- CoAl2O4 (111) [Fd-3m]/MgB9N (0001) [R-3m]: r²SCAN+rVV10 with HSE06 band edges VBO (CoAl2O4 relative to MgB9N) -1.39 eV, CBO (CoAl2O4 relative to MgB9N) 1.35 eV
- Fm-3m Co2FeAl(111) on P42/nmc HfO2(101): r²SCAN+rVV10 (remark: this method failed a lab check: work of separation) ideal work of separation 1.66 J/m2
- TaNi2/Si (111): r2SCAN interfacial energy γ -0.23 J/m2
- film of HfO2 (101) [P4_2/nmc] on Pt (111) [Fm-3m], which rearranged: r²SCAN+rVV10 (remark: this method missed its lab check) out-of-plane static permittivity of the film's bulk crystal 66.3, bulk electronic dielectric constant of the film material normal to the interface 4.78
- film of Ba2NF (10-11) [R-3m] on Ho2O3 (110) [Ia-3]: r²SCAN+rVV10 ideal work of separation 1.23 J/m2, smallest cross-interface atomic separation 2.22 Å, interfacial dipole -1.10 eV
- film of PtIn2 (110) [Fm-3m] on MoO2 (100) [P4_2/mnm]: r²SCAN+rVV10 smallest cross-interface atomic separation 2.18 Å, contact potential difference (CPD) -1.83 eV
- F-43m AlP(110) on Fd-3m Si(110): r²SCAN+rVV10 with dielectric-dependent hybrid r²SCAN band edges (remark: this method missed its lab check) CBO (AlP relative to Si) 0.16 eV
- film of Ag2ZnSnS4 (001) [I-42m] on Bi2Se3O10 (100) [C2/c]: r²SCAN+rVV10 ideal work of separation 0.28 J/m2, smallest cross-interface atomic separation 2.49 Å, interfacial dipole -0.39 eV
- Er3Si5/Si (100), with segregated Se: r2SCAN interfacial energy γ 0.66 J/m2
- Cu2S (101) [P4_32_12]/SrTiO3 (100) [Pm-3m]: r²SCAN+rVV10 with HSE06 band edges VBO (Cu2S relative to SrTiO3) 1.00 eV, CBO (Cu2S relative to SrTiO3) -1.02 eV
- Ni3B/AlP (001): r²SCAN with HSE06 band edges (remark: this method failed its lab check) n-type Schottky barrier 0.78 eV, p-type Schottky barrier 1.47 eV
- TaMoN (001) [P4/nmm]/InSb (100) [F-43m] Schottky contact: r²SCAN+rVV10 with HSE06 band edges (remark: this method failed a lab check: a barrier's change between two metals on one substrate) n-type Schottky barrier -0.03 eV, p-type Schottky barrier 0.12 eV
- film of LaCd (100) [Pm-3m] on C (100) [Fd-3m]: r²SCAN+rVV10 smallest cross-interface atomic separation 2.39 Å
- P-4m2 InGaP2(112) [zincblende (110)] on Pn-3m SiC2N4(110): r²SCAN+rVV10 ideal work of separation 0.11 J/m2, smallest cross-interface atomic separation 1.88 Å, interfacial dipole -0.35 eV
- NiSi2/Si (110), with segregated Be: r2SCAN interfacial energy γ 0.71 J/m2
- Im-3m W(110) on F-43m GaP(110): r²SCAN+rVV10 (remark: this method failed a lab check: work of separation) ideal work of separation 3.08 J/m2